We ran r2SCAN+rVV10 on non-crystalline Si$_{0.63}$Ba$_{0.37}$O$_{1.63}$ (remark: a learned potential made the glass) and found that its Cahill-Pohl minimum thermal conductivity at 300 K is 0.76 W/mK, its high-temperature k$_{min}$ from the Cahill model is 0.82 W/mK, its longitudinal sound velocity v$_l$ is 4.46 km/s and its S-wave velocity is 2.39 km/s.

When non-crystalline Sn$_{0.62}$Ga$_{0.2}$Hf$_{0.1}$Si$_{0.08}$O$_{1.9}$ is calculated with r2SCAN+rVV10 (remark: a learned potential made the glass), the Cahill-Pohl minimum thermal conductivity at 300 K is 0.95 W/mK, the high-temperature k$_{min}$ from the Cahill model is 1.1 W/mK, the longitudinal sound velocity v$_l$ is 5.08 km/s and the S-wave velocity is 2.61 km/s.

We ran r2SCAN+rVV10 on non-crystalline Se$_{0.53}$Ge$_{0.31}$Te$_{0.16}$ (remark: a learned potential made the glass; its conductivities tend to be high) and found that its Cahill-Pohl minimum thermal conductivity at 300 K is 0.27 W/mK, its high-temperature k$_{min}$ from the Cahill model is 0.27 W/mK, its longitudinal sound velocity v$_l$ is 2.33 km/s and its S-wave velocity is 1.27 km/s.

We ran r2SCAN+rVV10 on non-crystalline In$_{0.57}$Hf$_{0.25}$Zn$_{0.18}$O$_{1.54}$ (remark: a learned potential made the glass) and found that its Cahill-Pohl minimum thermal conductivity at 300 K is 0.86 W/mK, its high-temperature k$_{min}$ from the Cahill model is 0.95 W/mK, its longitudinal sound velocity v$_l$ is 4.71 km/s and its S-wave velocity is 2.34 km/s.

When non-crystalline Se$_{0.72}$Ge$_{0.16}$Sn$_{0.12}$ is calculated with r2SCAN+rVV10 (remark: a learned potential made the glass; its conductivities tend to be high), the Cahill-Pohl minimum thermal conductivity at 300 K is 0.25 W/mK, the high-temperature k$_{min}$ from the Cahill model is 0.26 W/mK, the longitudinal sound velocity v$_l$ is 2.20 km/s and the S-wave velocity is 1.19 km/s.

We ran r2SCAN+rVV10 on non-crystalline silicon aluminum oxynitride (Al/(Si+Al) = 0.24, N/(N+O) = 0.57) (remark: a learned potential made the glass) and found that its Cahill-Pohl minimum thermal conductivity at 300 K is 1.5 W/mK, its high-temperature k$_{min}$ from the Cahill model is 2.1 W/mK, its longitudinal sound velocity v$_l$ is 8.77 km/s and its S-wave velocity is 5.04 km/s.

We ran r2SCAN+rVV10 on non-crystalline Ti$_{0.49}$Ta$_{0.23}$Ge$_{0.2}$Nb$_{0.08}$O$_{2.16}$ (remark: a learned potential made the glass) and found that its Cahill-Pohl minimum thermal conductivity at 300 K is 0.93 W/mK, its high-temperature k$_{min}$ from the Cahill model is 1.0 W/mK, its longitudinal sound velocity v$_l$ is 4.90 km/s and its S-wave velocity is 2.71 km/s.

We ran r2SCAN+rVV10 on non-crystalline Te-In (20 at.% In, balance Te) (remark: a learned potential made the glass; its conductivities tend to be high) and found that its Cahill-Pohl minimum thermal conductivity at 300 K is 0.24 W/mK, its high-temperature k$_{min}$ from the Cahill model is 0.24 W/mK, its longitudinal sound velocity v$_l$ is 2.26 km/s and its S-wave velocity is 1.21 km/s.

When non-crystalline Ti$_{0.59}$Al$_{0.18}$Zr$_{0.18}$Si$_{0.05}$O$_{1.91}$ is calculated with r2SCAN+rVV10 (remark: a learned potential made the glass), the Cahill-Pohl minimum thermal conductivity at 300 K is 1.2 W/mK, the high-temperature k$_{min}$ from the Cahill model is 1.4 W/mK, the longitudinal sound velocity v$_l$ is 6.43 km/s and the S-wave velocity is 3.37 km/s.

When non-crystalline SnInGaO$_x$ (Sn:In:Ga = 71:20:9) is calculated with r2SCAN+rVV10 (remark: a learned potential made the glass), the Cahill-Pohl minimum thermal conductivity at 300 K is 0.97 W/mK, the high-temperature k$_{min}$ from the Cahill model is 1.1 W/mK, the longitudinal sound velocity v$_l$ is 5.31 km/s and the S-wave velocity is 2.71 km/s.

We ran r2SCAN+rVV10 on non-crystalline hafnium yttrium oxynitride (Y/(Hf+Y) = 0.38, N/(N+O) = 0.41) (remark: a learned potential made the glass) and found that its Cahill-Pohl minimum thermal conductivity at 300 K is 0.84 W/mK, its high-temperature k$_{min}$ from the Cahill model is 0.92 W/mK, its longitudinal sound velocity v$_l$ is 4.74 km/s and its S-wave velocity is 2.45 km/s.

When non-crystalline Se$_{0.43}$S$_{0.3}$As$_{0.27}$ is calculated with r2SCAN+rVV10 (remark: a learned potential made the glass; its conductivities tend to be high), the Cahill-Pohl minimum thermal conductivity at 300 K is 0.27 W/mK, the high-temperature k$_{min}$ from the Cahill model is 0.27 W/mK, the longitudinal sound velocity v$_l$ is 2.23 km/s and the S-wave velocity is 1.17 km/s.